Calculated properties

With r2SCAN ΔSCF, we obtain for a gallium-on-zinc antisite adjacent to a zinc-site vacancy in IGZO (InGaZnO4) (P2/m) (Ga and Zn ordered in rows, charge -1, atom: Ga with 5 O at 1.88 to 2.03 Å, part of the defect) (remark: such values missed their lab check, which had only other elements) a core-level Ga 2p binding-energy shift (relative to the perfect crystal) of -0.24 eV, an initial-state part of the Ga 2p shift (relative to the perfect crystal) of -0.27 eV and a final-state (screening) part of the Ga 2p shift (relative to the perfect crystal) of 0.03 eV. Calculations on an indium-on-gallium substitution in β-gallium oxide (charge 0, on the Ga site with 6 O at 1.94 to 2.07 Å, atom: Ga with 6 O at 1.95 to 2.07 Å, 4.6 Å from the defect) with r2SCAN ΔSCF (remark: such values missed their lab check, which had only other elements) yield a core-level Ga 2p binding-energy shift (relative to the same site in the perfect crystal) of 0.06 eV, a core-level Ga 2p binding-energy shift (relative to the mean over Ga's sites in the perfect crystal) of 0.01 eV, an initial-state part of the Ga 2p shift (relative to the same site in the perfect crystal) of 0.06 eV and a final-state (screening) part of the Ga 2p shift (relative to the same site in the perfect crystal) of 0.00 eV.